## amorphous In-Zn oxide (In:Zn = 1:5), O atom (bonded to 4 Zn; to 5 Zn without the defect; 2.62 Å from the defect) at an O vacancy holding one H (charge +1; as H on metal; the missing O was bonded to 4 Zn; nearest metals Zn at 2.0 Å, Zn at 2.1 Å, Zn at 2.2 Å, Zn at 2.6 Å and Zn at 3.6 Å)
LAK on r²SCAN geometries results
remark: such values missed their lab check; a learned potential made the glass; includes a lasting rearrangement of the glass
oxygen-17 quadrupolar coupling C_Q: 3.02 MHz

## gaseous AlCl(OiPr)2
PBE0-D3(BJ) results
interatomic distance between the central aluminum atom and the chlorine atom of the ligand: 2.088 angstrom
interatomic distance between the central aluminum atom and the oxygen atom of the ligand: 1.673 angstrom
IAO net atomic charge on the central aluminum atom: 1.30 e
Bader partial charge on the Al centre: 2.48 e

## reaction TiCpCl2* + AlH3Cl* → TiHCpCl2* + AlH2Cl* on Al-terminated γ-TiAl(110)
RPBE//rev-vdW-DF2 results
remark: may include the slab's own magnetism; a bond is so stretched that an adsorbate may be little more than its pieces; the barrier may be far too high, as the path may not begin at the reactant's lowest pose; further bonds break past the saddle
transition-state energy relative to the separately adsorbed reactants: 0.66 eV

## 4H-silicon carbide, complex of a N interstitial and a N interstitial, 4H polytype, charge -1, spin 1/2, about C1 symmetry, nucleus: Si with 4 C at 1.85 to 1.90 Å, 2.52 Å from the atom with the most spin
r²SCAN on HSE06 geometries results
remark: this charge is never the stable one; the isotropic part lacks core polarization
isotropic part of the ²⁹Si hyperfine tensor: -135 MHz
A_dip(²⁹Si) (A∥ = A_iso + 2A_dip): -11.7 MHz